First-principles data

Q: What does r2SCAN+rVV10 give for triclinic B<sub>2</sub>BaS<sub>6</sub>Te<sub>2</sub> [P-1]?
A: The electron effective mass is 1.60 electron masses.

Q: What does r²SCAN give for monoclinic O<sub>8</sub>P<sub>2</sub>SnSr [C2/c]?
A: The electron effective mass is 0.68 electron masses.